Simulation summary

compound, symmetry, system, theory, result
RuCo2Ni, Cm, at 4 GPa, DFT (r2SCAN), DOS within ~0.2 eV of EF 1.028 states/eV per atom; average vF 2.861 10⁵ m/s; spin polarization near EF -33.80 %; maximum local spin moment 1.910 μ_B
Zr3Bi2As, Cmcm, -, DFT-PBEsol, lowest optical-branch frequency at the BZ center (negative for an imaginary mode) 42.62 1/cm
CuAuPb2S2F2, "P-4m2, no. 115", -, LAK, direction-averaged hole mass mh (harmonic mean) 0.979 mₑ
Sr2Pd4As3Pb, "P-4m2, no. 115", -2.25% biaxial strain parallel to (110), hybrid DFT (HSE06), DOS within ~0.2 eV of EF 0.411 states/eV per atom